First-principles data

With GGA-PBEsol, we obtain for Ga2AlN3 (space group No. 156) a conduction-band effective mass of 0.20 mₑ.
With PET-OMat-S (machine-learned potential), we obtain for rock-salt YAs (space group Fm-3m) (-4.5% biaxial strain in the (001) plane, other dimensions held) an E_strained − E_unstrained of 71.62 meV/atom and a half-trace of the in-plane stress tensor (compression negative) of -11.66 GPa.